Computed values

With r2SCAN, we obtain for Ti3GeO8 (Cmmm) a density of 4.70 g/cm³, an energy above competing phases of 32 meV/atom and a cohesive energy of 6.31 eV/atom.

Calculations on rhombohedral Nb2HfUC4 (No. 160) with r2SCAN yield a density of 10.85 g/cm³, an energy above competing phases of 39 meV/atom, a cohesive energy of 7.57 eV/atom and a states at Fermi level of 0.57 per eV per atom.

Calculations on Li2Cd2O3 (R-3m) with r2SCAN yield a density of 6.21 g/cm³, an energy above competing phases of 0 meV/atom and a cohesive energy of 3.54 eV/atom.

With r2SCAN, we obtain for tetragonal ZnFeTi4 (No. 123) a density of 5.75 g/cm³, an energy above competing phases of 20 meV/atom, a cohesive energy of 4.29 eV/atom and a states at Fermi level of 0.59 per eV per atom.

With r2SCAN+rVV10, we obtain for chalcopyrite AlGaAs2 a density of 4.52 g/cm³, an energy above competing phases of 4 meV/atom and a cohesive energy of 3.74 eV/atom.

Calculations on Ca2Hf7O16 (R-3) with r2SCAN yield a density of 8.64 g/cm³, an energy above competing phases of 3 meV/atom and a cohesive energy of 7.51 eV/atom. Measurements on it find a density of 8.346 g/cm³ (powder).

Calculations on zincblende ZnPo with r2SCAN+rVV10 yield a density of 7.33 g/cm³, an energy above competing phases of -260 meV/atom and a cohesive energy of 2.34 eV/atom. Experiment gives it a density of 7.2 g/cm³ (sphalerite).

With r2SCAN+rVV10, we obtain for monoclinic Nb2Ca3O8 (No. 12) a density of 3.89 g/cm³, an energy above competing phases of 120 meV/atom and a cohesive energy of 6.46 eV/atom. When Nb2Ca3O8 (phase not stated) is measured, the density is 4.23 g/cm³.

Calculations on cubic PtSbTe (No. 198) with optB86b-vdW yield a density of 10.24 g/cm³, an energy above competing phases of 33 meV/atom and a states at Fermi level of 0.46 per eV per atom.

With r2SCAN, we obtain for LiSc4Ge4 (Pnma) a density of 4.66 g/cm³, an energy above competing phases of -13 meV/atom, a cohesive energy of 4.55 eV/atom and a states at Fermi level of 0.44 per eV per atom.

With r2SCAN, we obtain for ScHfMo4 (F-43m) a density of 9.35 g/cm³, an energy above competing phases of 11 meV/atom, a cohesive energy of 5.56 eV/atom and a states at Fermi level of 0.72 per eV per atom.

Calculations on Sc3Cu3Zn (Cmcm) with r2SCAN yield a density of 5.42 g/cm³, an energy above competing phases of 49 meV/atom, a cohesive energy of 3.85 eV/atom and a states at Fermi level of 0.77 per eV per atom.